Na₂Pt [P6/mmm, hexagonal]; phonons alone in PBEsol, at 300 K; mean free path of electrons at 300 K: 23.8 nm
D022 titanium trialuminide [I4/mmm, tetragonal]; phonons alone in PBEsol, at 300 K; mean free path of electrons at 300 K: 15.4 nm
B20 NiSi [P213]; phonons alone in PBEsol, at 300 K; mean free path of electrons at 300 K: 7.4 nm
Ni₂Al₂Ge [P-3m1, trigonal]; phonons alone in PBEsol, at 300 K; mean free path of electrons at 300 K: 18.3 nm
rock-salt yttrium monoselenide; phonons alone in PBEsol, at 300 K; mean free path of electrons at 300 K: 3.8 nm
Li3Al2 [R-3m]; phonons alone in PBEsol, at 300 K; mean free path of electrons at 300 K: 17.1 nm
KPt₂Te₂ [P6₃/mmc, hexagonal]; phonons alone in PBEsol, at 300 K; mean free path of electrons at 300 K: 10.3 nm
RbK₇ZnSn [P3m1, trigonal]; phonons alone in PBEsol, at 300 K; mean free path of electrons at 300 K: 26.6 nm